First-principles data

- In2Ga3P2As3 (space group Cm): LAK (remark: doubtful: it includes the strain energy of another functional's geometry) ΔE_mix vs. Imm2 Ga5P2As3 and Imm2 In5P2As3 20.31 meV per atom